Calculated properties

crystal  symmetry  case  functional  result
InVBr3  Cmcm  -  r²SCAN+rVV10  FM stabilisation energy against the most favourable competing order -126.5 meV per magnetic atom
AcSiO2N  P21  -  HSE06 hybrid DFT  computed bandgap energy 4.68 eV
CsRb3Cl4  P4/mmm  -  evGW0 from r²SCAN  E_g^dir (evGW₀) 8.73 eV
CsLu5Se8  C2/m  -  r²SCAN+rVV10  computed bandgap energy 1.91 eV
LiEuBi  Pnma  -  r2SCAN meta-GGA  elastic shear modulus 27 GPa; Young's modulus E 64 GPa
BaSn(SO4)2  C2  -  DFT (PBE)  cell volume per atom 15.6 Å³ per atom
KNiO2  C2/m  -  r²SCAN+rVV10  density ρ 4.68 g cm⁻³; formation energy ΔE_cp relative to the most competing phases 65 meV atom⁻¹; E_coh 4.20 eV/atom
CoAsS3  Pnma  -  r²SCAN+rVV10  formation energy per atom -0.34 eV/atom
Fe3O4F  C2/c  -  r2SCAN meta-GGA  computed smallest direct gap 1.10 eV
MnRhF6  P-1  -  r²SCAN+U  computed smallest direct gap 0.64 eV
Mn2CrCl6  Pnnm  element: Cr  r²SCAN+U+V (U and V by linear response)  r2SCAN+U+V max. site moment 4.51 Bohr magnetons
FeOsCl6  R-3  -  r²SCAN+U  formation energy per atom -0.76 eV/atom